Within DFT (r2SCAN), interstitial H at the coincidence interface of NiAl(110) with N-terminated wurtzite AlN(000-1) (most stable site, one solute atom per 0.93 nm², matched at 8:11 surface cells, rotated by 12.4°, AlN strained by 3.7% and -2.7%) (remark: an idealized interface, with no sites tried inside the AlN) is found to have a nearest Ni neighbour distance from the H solute of 1.66 Å, a nearest Al neighbour distance from the H solute of 1.94 Å, a Bader charge on the H solute atom of -0.49 e and a Voronoi volume of the H solute of 11.0 Å^3.